Computed values

Formula; Symmetry; System; Method; Remark; Result
Ru3RhPt; P3m1; Ga_Pt center (next to 6 Pt, 3 Rh and 3 Ru), 16.7% Ga; GGA-PBEsol; -; density of states within about 0.4 eV of the Fermi energy 1.021 states/eV per atom
BaCuSi(100) surface; P4/nmm; 4.2 Å film; GGA-PBEsol; doubtful; density of states within about 0.2 eV of the Fermi energy 0.490 states/eV per atom